With scalar-relativistic Hartree-Fock, we obtain for a neutral Ne atom interacting with a neutral P atom in vacuum (lowest electronic state found, head-on collision, vs. center-of-mass energy) (remark: not checked against measurements) a distance of closest approach (at 1 eV) of 2.225 Å, a distance of closest approach (at 3 eV) of 1.844 Å, a distance of closest approach (at 10 eV) of 1.309 Å, a distance of closest approach (at 30 eV) of 1.020 Å, a distance of closest approach (at 100 eV) of 0.776 Å and a distance of closest approach (at 300 eV) of 0.573 Å. With scalar-relativistic LDA, we obtain for a neutral Cr atom interacting with a neutral Au atom in vacuum (lowest electronic state found, head-on collision, vs. center-of-mass energy) (remark: not checked against measurements) a distance of closest approach (at 1 eV) of 1.810 Å, a distance of closest approach (at 3 eV) of 1.728 Å, a distance of closest approach (at 10 eV) of 1.564 Å, a distance of closest approach (at 30 eV) of 1.354 Å, a distance of closest approach (at 100 eV) of 1.091 Å and a distance of closest approach (at 300 eV) of 0.865 Å.